4H-SiC, vanadium on the Si site complexed with S on the C site, 4H polytype, charge +1, spin 1, on the quasi-cubic site of C and the quasi-cubic site of Si, about C3v symmetry, nucleus: C with 3 Si at 1.84 to 1.85 Å and 1 V at 1.98 Å, 1.98 Å from the atom with the most spin, mean of 3 alike by HSE → isotropic ¹³C hyperfine coupling a -10.7 MHz, axial ¹³C hyperfine coupling b (A∥ = a + 2b) 1.55 MHz, net spin on the atom (in its Voronoi cell) 0.001 electrons, net s spin on the atom (in its PAW sphere) -0.003 electrons, net p spin on the atom (in its PAW sphere) -0.015 electrons
C [Fd-3m], Sn on C's site next to a vacancy of C, charge +1, spin 1/2, about C2h symmetry, nucleus: C with 4 C at 1.54 to 1.55 Å, 2.41 Å from the atom with the most spin, mean of 2 alike by PBEsol on HSE06 geometries (remark: not a gapped ground state in this method) → isotropic ¹³C hyperfine coupling a 8.76 MHz, axial ¹³C hyperfine coupling b (A∥ = a + 2b) 2.00 MHz, net spin on the atom (in its Voronoi cell) 0.014 electrons